Calculated properties

(2×1) Si(100) with one bromine atom chemisorbed on each atom of the surface dimers, etch step (*Si)2(*SiBr)SiBr + HF(g) → (*Si)2(*SiBr)SiF + HBr(g) (HF replacing Br), computational cell spanning 1.18 nm² in the surface plane
functional: r2SCAN+rVV10
remark: its k-points omit Γ, so the gap may be too wide
slab LUMO energy vs. vacuum after reaction, with any gas-phase product removed: -4.55 eV

α-cristobalite SiO2(101) with 4.9 F per nm², etch step (*O)2SiF2 + HF(g) + HF(g) → (*O)SiF3 + *OH + HF(g) (HF breaking the Si-O back bond, with a second HF as the proton's relay; once the site has reacted with 1 HF), 1.63 nm² cell
functional: HSE06-D3(BJ)//r2SCAN+rVV10
slab LUMO energy vs. vacuum after reaction, with any gas-phase product removed: -1.99 eV

Ge(100)-(2×1), with one H on each dimer atom, etch step (*Ge)2(*GeH)GeF + HF(g) + HF(g) → (*Ge)2GeF2 + *GeH2 + HF(g) (HF breaking the Ge-Ge dimer bond, with a second HF as the proton's relay), 1.28 nm² cell
functional: r2SCAN+rVV10
remark: its k-points omit Γ, so the gap may be too wide
slab LUMO energy vs. vacuum after reaction, with any gas-phase product removed: -3.79 eV

amorphous InGaZnO4 with 6.9 OH per nm², reaction O-GaCl2* + H2O → O-GaCl(OH)* + HCl (co-reactant's ligand exchange; following O-H* + GaCl3 → O-GaCl2* + HCl; the grafted Ga is bonded to one O and one OH of the surface), 1.16 nm² cell
functional: HSE06-D3(BJ)//r2SCAN+rVV10
remark: one patch of a glass that a learned potential made
E$_{LUMO}$ of the reacted slab vs. vacuum (any gas-phase product removed): -4.64 eV

AlN(10$\bar{1}$0) terminated by Al–NH$_2$ and N–H groups (one per surface Al and N, respectively), reaction N-AlMe2* + H → N-AlMe(CH2)* + H2 (hydrogen abstraction by a radical; following N-H* + AlMe3 → N-AlMe2* + CH4; the grafted Al is bonded to one N and one NH2 of the surface), calculated in a cell of 0.93 square nanometers
functional: HSE06-D3(BJ)//r2SCAN+rVV10
E$_{LUMO}$ of the reacted slab vs. vacuum (any gas-phase product removed): -2.21 eV

β-Si$_3$N$_4$(0001) with a mixed termination of 6.0 NH and 6.0 F per nm², etch step (*N)2(*NH)SiF + HF(g) + H2O(g) → (*N)2SiF2···*NH2 + H2O(g) (HF adding across the Si-N back bond (to *NH), with H2O as the proton's relay), computational cell spanning 1.50 nm² in the surface plane
functional: HSE06-D3(BJ)//r2SCAN+rVV10
remark: one edge is a state of the slab's back
slab LUMO energy vs. vacuum after reaction, with any gas-phase product removed: -2.12 eV

H-terminated 4H-SiC(000$\bar{1}$) (except at the reaction site), reaction CH3* + H* → CH2* + H2(g) (elimination from an adsorbed fragment; the group's H leaves with the other site's H) at two neighbouring top atoms (C-CH3 and C-H), calculated in a cell of 0.98 square nanometers
functional: HSE06-D3(BJ)//r2SCAN+rVV10
remark: its k-points omit Γ, so the gap may be too wide
E$_{LUMO}$ of the reacted slab vs. vacuum (any gas-phase product removed): -2.80 eV